We ran r²SCAN on an extra Pd atom in amorphous HfO2 (charge -1, mean over cells' lowest sites) (remark: a learned potential made the glass; an electronic state is unsure) and found that its Bader charge on the Pd atom is -0.37 e and its net spin moment is 1 μ_B.
When a surface Pd atom (bonded to H and 9 Pd, and to Si of the adsorbate; 0.1 Å above the adsorbate-free surface's top heavy atom) beside reacted SiHCl3 (split into Cl3Si (on Pd) and H (on Pd)) on bare Pd(111) (coverage 0.95 per nm²) is calculated with r2SCAN on r2SCAN+rVV10 geometries (remark: other products may be lower), the ground-state partial charge on Pd from Bader analysis is -0.09 e and the final-state Bader charge of Pd, including the core-hole charge is 0.15 e.